HSE06 gives a Ge dangling bond back-bonded to three Si atoms near the SiO2/relaxed Si0.75Ge0.25(001) interface (0.5 Å into the Si0.75Ge0.25 from interface 2, total charge +1, reaction: Ge-H → bare Ge + H in a nearby bond) (remark: one path at one site in one model; this method missed its lab check) an ETS (ref. neutral passivated site + h⁺ at the Si0.75Ge0.25 VBM) of 2.34 eV.